Simulation summary

Calculations on InVI2F (No. 123) with r²SCAN+U+rVV10 yield a net magnetization of 0.00 Bohr magnetons per atom.
With r²SCAN, we obtain for TiFe2Co5 (I4/mmm) a net magnetization of 1.68 Bohr magnetons per atom.
Calculations on YSc2S2 (R-3m) with r²SCAN yield a net magnetization of 0.15 Bohr magnetons per atom.
With r²SCAN, we obtain for HfCo2Ga3 (No. 191) a net magnetization of 0.00 Bohr magnetons per atom.
Calculations on Cs2Pd2Au (R-3m) with r²SCAN+rVV10 yield a net magnetization of 0.05 Bohr magnetons per atom.
With r²SCAN+rVV10, we obtain for CsMnTe2 (No. 12) a net magnetization of 0.00 Bohr magnetons per atom.
With r²SCAN+U, we obtain for Li4Fe3TeO12 (No. 3) a net magnetization of 0.00 Bohr magnetons per atom.
With r²SCAN, we obtain for mu-Nb6Co7 (No. 166) a net magnetization of 0.00 Bohr magnetons per atom.
Calculations on Na6NpO6 (R-3) with r²SCAN yield a net magnetization of 0.08 Bohr magnetons per atom.
With r²SCAN, we obtain for HfCrFe (No. 74) a net magnetization of 0.59 Bohr magnetons per atom.
Calculations on Bi-2223 (Sr2Ca2Bi2Cu3O10) with r²SCAN+U yield a net magnetization of 0.00 Bohr magnetons per atom.
Calculations on NaVCl4 (No. 15) with r²SCAN+U+rVV10 yield a net magnetization of 0.33 Bohr magnetons per atom.
With r²SCAN, we obtain for MgCo3Ga2 (P4/mmm) a net magnetization of 0.00 Bohr magnetons per atom.
With r²SCAN+U, we obtain for Fr2TlFeF6 (No. 225) a net magnetization of 0.00 Bohr magnetons per atom.
Calculations on Y6Fe2Sn (No. 71) with r²SCAN yield a net magnetization of 0.20 Bohr magnetons per atom.
With r²SCAN, we obtain for Ta3Se4 (C2/m) a net magnetization of 0.00 Bohr magnetons per atom.
With r²SCAN, we obtain for CoNiCuGe2 (No. 51) a net magnetization of 0.00 Bohr magnetons per atom.
Calculations on Ca2YAg (No. 99) with r²SCAN yield a net magnetization of 0.16 Bohr magnetons per atom.
Calculations on Mn2Ni5Zn2 (No. 12) with r²SCAN yield a net magnetization of 0.00 Bohr magnetons per atom.
Calculations on Li3NpPu2Te6 (No. 12) with r²SCAN+rVV10 yield a net magnetization of 1.17 Bohr magnetons per atom.
Calculations on CrMn3Rh12 (No. 123) with r²SCAN yield a net magnetization of 0.14 Bohr magnetons per atom.
With r²SCAN, we obtain for HfTiFe4 (No. 164) a net magnetization of 1.18 Bohr magnetons per atom.
Calculations on SrCrN3 (No. 11) with r²SCAN yield a net magnetization of 0.20 Bohr magnetons per atom.
Calculations on MgNiPt6 (No. 123) with r²SCAN yield a net magnetization of 0.00 Bohr magnetons per atom.